{"formula": "PH₃ on the mixed aluminum/cobalt-terminated CoAl (110) surface", "xc": "r²SCAN+rVV10//rev-vdW-DF2", "remark": "the same calculation in rev-vdW-DF2 missed its lab check on binding energies; the slab's lower magnetic state isn't used", "harmonic ΔG_ads at 200 °C, 10 Pa [eV]": -0.76, "harmonic ΔG_ads at 300 °C, 10 Pa [eV]": -0.53, "harmonic ΔG_ads at 400 °C, 10 Pa [eV]": -0.31}
{"formula": "amorphous indium-zinc oxide (1:2 In:Zn)", "case": "O atom (bonded to 1 In and 3 Zn; 3.03 Å from the defect) at an O vacancy (charge +2; the missing O was bonded to 1 In and 3 Zn; nearest metals Zn at 2.0 Å, Zn at 2.2 Å, In at 2.4 Å, Zn at 2.7 Å and Zn at 3.3 Å)", "xc": "r2SCAN", "remark": "such values missed their lab check; a learned potential made the glass; includes a lasting rearrangement of the glass", "¹⁷O quadrupole coupling C_Q (eQV_zz/h) [MHz]": 2.92, "η (EFG)": 0.63}